[r2SCAN on HSE06 geometries] β-Si3N4, point defect Fe_Si, charge -2, spin 2, about Cs symmetry, nucleus: Si with 4 N at 1.65 to 1.75 Å, 3.08 Å from the atom with the most spin: net spin on the atom (in its Voronoi cell) = 0.013 electrons
[r2SCAN + Landauer transport] fcc Cu(111) / 7 atomic planes of Ta-terminated rock-salt TaN(111) / 3 atomic planes of bcc Ta(110) / fcc Cu(111) junction, listed from the bottom up, matched at 19:13:14:19 surface cells, strained by up to 3.9%, each crystal's close-packed rows turned from the last one's by 10° then 16° then 7°, the two leads aligned (remark: this method missed its lab check on sharp joins of pure metals; an idealized interface): specific resistance = 3.34 fΩ m², mean electron reflection probability = 78.8 %, Landauer conductance per area = 0.2359 ×10¹⁵ S/m²
[ωB97X-D3(BJ)] gaseous PtCl3⁺, singlet, cation of: platinum trichloride: harmonic wavenumber (mode 1 of 6 in ascending order) = 47 cm-1, harmonic wavenumber (mode 2 of 6 in ascending order) = 119 cm-1, harmonic wavenumber (mode 3 of 6 in ascending order) = 120 cm-1, harmonic wavenumber (mode 4 of 6 in ascending order) = 469 cm-1, harmonic wavenumber (mode 5 of 6 in ascending order) = 483 cm-1, harmonic wavenumber (mode 6 of 6 in ascending order) = 484 cm-1
[r2SCAN+rVV10] NO adsorbed on Si(100)-(2×1), with one OH and one H on each dimer, and every OH on the same side of the row, coverage 0.85 per nm², intact (remark: at best metastable, as a reacted form is lower in r2SCAN+rVV10): shortest hydrogen bond (O-H···N, from the surface's H to the acceptor) = 2.07 Å, largest change in N-O bond length on adsorption = -0.002 Å
[ωB97X-V] the gas-phase oxidative addition MoCp(CO)(NO) + SiH4 → MoH(SiH3)Cp(CO)(NO): Hirshfeld charge on the Mo in the first reactant = 0.43 e
[RPBE//rev-vdW-DF2] the reaction cyclo[CH(O)CHCHCHCHCH]* → cyclo[CCHCH(O)CHCHCH]* + H* on Mo(321) (remark: not checked against measurements): reaction energy (each species adsorbed separately) = 0.16 eV
[r2SCAN molecular dynamics] WS2 monolayer, recoil ejection of S from the surface, S knocked outward at 0° to the surface normal, no atom higher, 3 S-W bonds to the substrate, 1.39 nm² supercell at 0 K (remark: not checked against measurements): outward kinetic energy left to the S once it has escaped (estimated after a recoil of 6.618 eV) = 0.16 eV, outward kinetic energy left to the S once it has escaped (estimated after a recoil of 9.082 eV) = 2.71 eV
[LAK on r2SCAN geometries] a-InGaZnO4 (cooling rate 3 K/ps), O atom (bonded to 1 In, 1 Ga and 2 Zn; to 1 In, 1 Ga and 1 Zn without the defect; 3.18 Å from the defect) at an O vacancy (charge 0; the missing O was bonded to 2 Ga and 1 Zn; nearest metals Zn at 1.4 Å, Ga at 1.6 Å, Ga at 2.6 Å, Ga at 3.2 Å and Zn at 3.5 Å) (remark: such values missed their lab check; a learned potential made the glass; the sign means little, as η is near 1): quadrupole coupling C_Q of ¹⁷O = -2.53 MHz